fluorite-type BaBr₂ in No. 225 was studied in G0W0 with the Bethe-Salpeter equation (from r2SCAN), where its energy of the lowest direct exciton by G0W0 and the Bethe-Salpeter equation equals 6.57 eV and its computed binding energy of the exciton that the optical gap counts equals 0.72 eV.